{"formula": "Hf2TiV2Se10", "sg": "P-3m1", "case": "neutral Li interstitial, 45-atom cell", "xc": "DFT-LDA", "density of states within about 0.4 eV of the Fermi level [states/eV per atom]": 0.557, "spin polarisation near the Fermi level [%]": 43.30, "net spin moment of the cell [μB]": 6.657, "largest spin moment on one atom [μB]": 1.203}
{"formula": "Y3Si (yttrium silicide)", "sg": "Pnma, #62", "xc": "r²SCAN", "density of states within about 0.4 eV of the Fermi level [states/eV per atom]": 1.095}
{"formula": "NbWS3Se", "sg": "P3m1, #156", "xc": "r2SCAN+rVV10", "density of states within about 0.4 eV of the Fermi level [states/eV per atom]": 0.371}
{"formula": "CrIn2Se4 (chromium indium selenide)", "sg": "Imma, #74", "xc": "HSE", "density of states within about 0.4 eV of the Fermi level [states/eV per atom]": 0.198, "spin polarisation near the Fermi level [%]": 18.28, "largest spin moment on one atom [μB]": 3.444}
{"formula": "Hf2Zr2S5Te3", "sg": "P1, #1", "case": "neutral sulfur monovacancy (site 2 of 5), 24-atom cell", "xc": "rVV10", "remark": "doubtful: it relaxed to a cell whose proportions differ from the given one's by over 8%", "density of states within about 0.4 eV of the Fermi level [states/eV per atom]": 0.471}
{"formula": "iron germanide", "sg": "Pm-3m, #221", "xc": "GGA-PBEsol", "remark": "doubtful", "density of states within about 0.4 eV of the Fermi level [states/eV per atom]": 0.611}
{"formula": "HfSn3S7Te", "sg": "P3m1, #156", "case": "substitutional scandium impurity at the hafnium site, 1 in 4", "xc": "HISS", "density of states within about 0.4 eV of the Fermi level [states/eV per atom]": 0.122}
{"formula": "Ra2ScPtO6 (radium scandium platinum oxide)", "sg": "Fm-3m, #225", "case": "substitutional nitrogen impurity at the oxygen site, 1 in 24", "xc": "r²SCAN", "density of states within about 0.4 eV of the Fermi level [states/eV per atom]": 0.530}
{"formula": "Y8P3Se4S", "sg": "R-3m, #166", "xc": "vdW-DF-C09", "density of states within about 0.4 eV of the Fermi level [states/eV per atom]": 0.347}
{"formula": "Fe3PtPd2", "sg": "Cmmm", "case": "neutral Pt vacancy, 36-atom cell", "xc": "r²SCAN", "density of states within about 0.4 eV of the Fermi level [states/eV per atom]": 0.623, "spin polarisation near the Fermi level [%]": -57.60, "net spin moment of the cell [μB]": 62.28, "largest spin moment on one atom [μB]": 3.212}
{"formula": "ZrNb2MoN4 (zirconium niobium molybdenum nitride)", "sg": "P3m1, #156", "case": "neutral nitrogen interstitial, 32-atom cell", "xc": "AM05", "density of states within about 0.4 eV of the Fermi level [states/eV per atom]": 0.330}
{"formula": "intermetallic TiCuAl", "sg": "I4mm, #107", "case": "substitutional zinc impurity at the copper site, 1 in 9", "xc": "r2SCAN+rVV10", "density of states within about 0.4 eV of the Fermi level [states/eV per atom]": 0.622}
{"formula": "TiRu3O8 (titanium ruthenium oxide)", "sg": "P2/m, #10", "case": "neutral titanium-on-ruthenium antisite defect (site 2 of 2), 48-atom cell", "xc": "HSE", "density of states within about 0.4 eV of the Fermi level [states/eV per atom]": 0.258}
{"formula": "intermetallic Ir2CoNiAl4", "sg": "P4/mmm, #123", "case": "neutral oxygen at an interstitial site, 32-atom cell", "xc": "HSE", "density of states within about 0.4 eV of the Fermi level [states/eV per atom]": 0.194, "spin polarisation near the Fermi level [%]": 15.35, "net spin moment of the cell [μB]": 4.917, "largest spin moment on one atom [μB]": 1.420}
{"formula": "Zr5AlC2", "sg": "P-6m2", "case": "Pb substituting for Al, 1 in 4", "xc": "GGA-PBEsol", "density of states within about 0.4 eV of the Fermi level [states/eV per atom]": 0.556}
{"formula": "Sc2Ni3Si (scandium nickel silicide)", "sg": "P63/mmc, #194", "xc": "rev-vdW-DF2", "density of states within about 0.4 eV of the Fermi level [states/eV per atom]": 0.626}
{"formula": "intermetallic ZrTaCo3Ni", "sg": "R3m, #160", "xc": "GGA-PBEsol", "remark": "doubtful: the average over energy may be far from the value at the Fermi level itself, and can even change the other way", "density of states within about 0.4 eV of the Fermi level [states/eV per atom]": 1.294}
{"formula": "intermetallic CaMg14Hf", "sg": "P-6m2, #187", "case": "neutral magnesium monovacancy (next to 12 Mg), 32-atom cell", "xc": "BLYP", "density of states within about 0.4 eV of the Fermi level [states/eV per atom]": 0.574}
{"formula": "intermetallic Ti6VRh5", "sg": "Cmmm, #65", "xc": "r2SCAN+SOC", "density of states within about 0.4 eV of the Fermi level [states/eV per atom]": 0.848}
{"formula": "YB2C2", "sg": "P4/mbm, #127", "case": "neutral yttrium monovacancy, 40-atom cell", "xc": "r²SCAN", "density of states within about 0.4 eV of the Fermi level [states/eV per atom]": 0.118}
{"formula": "Mg2WPd9", "sg": "P4/mmm", "xc": "HSE", "density of states within about 0.4 eV of the Fermi level [states/eV per atom]": 0.367}
{"formula": "intermetallic In5Sn2Bi4", "sg": "P2/m, #10", "case": "neutral indium monovacancy (site 2 of 3), 33-atom cell", "xc": "GGA-PBEsol", "remark": "doubtful", "density of states within about 0.4 eV of the Fermi level [states/eV per atom]": 0.490}
{"formula": "ordered InP0.875As0.125", "sg": "Pmmm, #47", "case": "neutral indium monovacancy (site 3 of 4), 32-atom cell", "xc": "r2SCAN+SOC", "density of states within about 0.4 eV of the Fermi level [states/eV per atom]": 0.486}
{"formula": "Ti4NbN4 (titanium niobium nitride)", "sg": "I4/m, #87", "xc": "HSE", "density of states within about 0.4 eV of the Fermi level [states/eV per atom]": 0.329}